Crystal & System & Functional & Remark & Quadrupole coupling C_Q of ¹¹⁵In [MHz] \\
\hline
amorphous InGaZnO4 of low density (5.53 g/cm³) & In atom (bonded to 6 O; 3.84 Å from the defect) at an O vacancy (charge 0; the missing O was bonded to 2 Ga and 3 Zn; nearest metals Zn at 1.7 Å, Ga at 1.7 Å, Ga at 2.3 Å, Zn at 2.4 Å and Zn at 2.5 Å) & HSE06 on r²SCAN geometries & such values missed their lab check, which had only other elements; a learned potential made the glass & -139 \\